First-principles data

Ag1 Au3 Hg4 S3 Se1 in P1 / r²SCANh (remark: doubtful: it includes the strain energy of another functional's geometry) / ΔE_mix vs. P-1 AgAu3Hg4S4 and P-1 AgAu3Hg4Se4: 1.377 meV per atom